Simulation summary

## hexagonal gallium(II) sulfide (P-6m2), +1.5% equibiaxial strain in (0001)
PBE+D3(BJ) results
remark: without LO-TO splitting
ω_max(Γ): 349 1/cm
experimental value: unstrained GaS (β, P63/mmc): highest zone-centre phonon = 360.6 cm⁻¹ (single crystal, 298 K, A1g, highest Raman-active mode, Raman scattering)

## CuGaSTe (I212121)
PET-OMAD-S (machine-learned potential) results
remark: without LO-TO splitting
ω_max(Γ): 295 1/cm